Crystal & Symmetry & Method & Remark & Result \\
\hline
Sn2TeSe2S4 & C2 & SCAN & - & directional harmonic mean hole mass ⟨1/mh*⟩⁻¹ 0.831 mₑ \\
Hg3CdMgS5 & R3m & r2SCAN & - & directional harmonic mean hole mass ⟨1/mh*⟩⁻¹ 0.214 mₑ \\
β-CsSiH3 & - & PBEsol & - & directional harmonic mean hole mass ⟨1/mh*⟩⁻¹ 1.354 mₑ; G_Hill 5.54 GPa; VRH-averaged elastic modulus E 14.27 GPa; ν_VRH 0.288; polycrystalline longitudinal sound velocity 2.592 km s⁻¹ \\
Ca2CdZn3Te6 & P3m1 & LDA & - & directional harmonic mean hole mass ⟨1/mh*⟩⁻¹ 0.297 mₑ \\
SnSi11 & P-4m2 & GFN1-xTB (tight binding) & doubtful: the gap is so narrow that the bands may be inverted & directional harmonic mean hole mass ⟨1/mh*⟩⁻¹ 0.266 mₑ \\
PtSn2Se6 & P-31m & rev-vdW-DF2 & - & directional harmonic mean hole mass ⟨1/mh*⟩⁻¹ 0.167 mₑ; G_Hill 18.40 GPa; VRH-averaged elastic modulus E 46.46 GPa; elastic stiffness coefficient c11 111.9 GPa; elastic stiffness coefficient c12 27.53 GPa \\
ZnBa2Te2F2 & P-4m2 & r2SCAN & - & directional harmonic mean hole mass ⟨1/mh*⟩⁻¹ 0.724 mₑ \\
ZnLi2GeS4 & I-42m & TASK & - & directional harmonic mean hole mass ⟨1/mh*⟩⁻¹ 1.418 mₑ \\